Calculated properties

## P-site-doped AlP (F-43m) with 7.6×10²⁰ O atoms per cm³ (3.12% of that sublattice), non-SOC calculation, ordered array of charge-neutral dopants, undoped r2SCAN cell parameters, dopant point group 3m
LAK on r²SCAN geometries results
remark: not checked against measurements
O contribution to the conduction band minimum: 1.3 %
difference in conduction band edge energy between spin channels (minority minus majority): -0.089 eV

## BP:O (F-43m, [O] = 1.3×10²¹ cm⁻³, 3.12% of the P sublattice), non-SOC calculation, ordered array of charge-neutral dopants, undoped r2SCAN cell parameters, dopant point group 3m
LAK on r²SCAN geometries results
remark: not checked against measurements
O contribution to the conduction band minimum: 1.8 %
difference in conduction band edge energy between spin channels (minority minus majority): -0.107 eV

## GaAlAs$_2$ (P-4m2) doped with oxygen to 6.8×10²⁰ cm⁻³ (3.12% of the arsenic sites), ordered alloy, periodic neutral dopants, undoped r2SCAN lattice, site symmetry m, no SOC
LAK on r²SCAN geometries results
remark: not checked against measurements; another form is close in energy, and other methods may prefer it
O contribution to the conduction band minimum: 0.7 %
difference in conduction band edge energy between spin channels (minority minus majority): -0.083 eV